Computed values

- a-SiO<sub>2</sub> with an OH site density of 4.1 sites/nm², reaction O-H* + Ru(EtCp)2 → O-Ru(EtCp)* + EtCpH (Ru(EtCp)2 = bis(ethylcyclopentadienyl)ruthenium) at a full inhibitor layer of 2,2,6,6-tetramethyl-3,5-heptanedione (enol) (bound by Hthd + OH* → C11H19O2* + H2O; 1.4 per nm²), less one molecule per cell,, lateral cell area 1.45 nm², under 10 Pa of gas: transition-state theory on optB88-vdW//r2SCAN+rVV10 (remark: not checked against measurements; one patch of a glass that a learned potential made; the product can fall back, so it assumes a further step that takes 1 s; the slab has a lower form; with estimated vibrations) log10 of the net rate per site in s⁻¹ at 350 °C, for this reaction in the absence of competing ones -6.8
- bare Cu(110) surface, reaction HfCl4 → HfCl3* + Cl* at a full inhibitor layer of (dimethylamino)trimethylsilane (bound by SiMe3(NMe2) → SiC5H14N* + ½ H2; 1.9 per nm²), lateral cell area 1.08 nm², under 10 Pa of gas: transition-state theory on r2SCAN+rVV10 (remark: not checked against measurements; a product has no bond to the surface, and might desorb; from a constrained structure, not a true saddle; the inhibitors move aside, over an unknown barrier; the product can fall back, so it assumes a further step that takes 1 s; with estimated vibrations) log10 of the net rate per site in s⁻¹ at 150 °C, for this reaction in the absence of competing ones -3.0, log10 of the net rate per site in s⁻¹ at 250 °C, for this reaction in the absence of competing ones -4.4, log10 of the net rate per site in s⁻¹ at 350 °C, for this reaction in the absence of competing ones -5.7
- bare Ru(0001) surface, reaction [C8H17S]* + Hf(NMe2)4 → NMe2* + [C8H17S]Hf(NMe2)3 (Hf(NMe2)4 = tetrakis(dimethylamido)hafnium) at a full inhibitor layer of 1-octanethiol (bound by OctSH → C8H17S* + ½ H2; 5.7 per nm²), less one molecule per cell,, lateral cell area 1.57 nm², under 10 Pa of gas: transition-state theory on r2SCAN+rVV10 (remark: not checked against measurements; from a constrained structure, not a true saddle; the final products' energy is unknown; the reference layer relaxed to a lower form; with estimated vibrations) log10 of the net rate per site in s⁻¹ at 150 °C, for this reaction in the absence of competing ones -51.9, log10 of the net rate per site in s⁻¹ at 250 °C, for this reaction in the absence of competing ones -43.3, log10 of the net rate per site in s⁻¹ at 350 °C, for this reaction in the absence of competing ones -37.4
- a-HfO<sub>2</sub> with an OH site density of 6.7 sites/nm², reaction O-H* + HfCl4 → O-HfCl3* + HCl at a full inhibitor layer of aniline (bound by aniline + OH* → C6H6N* + H2O; 4.2 per nm²), less one molecule per cell,, lateral cell area 1.19 nm², under 10 Pa of gas: transition-state theory on HSE06-D3(BJ)//r2SCAN+rVV10 (remark: not checked against measurements; from a constrained structure, not a true saddle; one patch of a glass that a learned potential made; the top may be a constrained point on the way into the layer; with estimated vibrations) log10 of the net rate per site in s⁻¹ at 250 °C, for this reaction in the absence of competing ones 4.0, log10 of the net rate per site in s⁻¹ at 350 °C, for this reaction in the absence of competing ones 3.6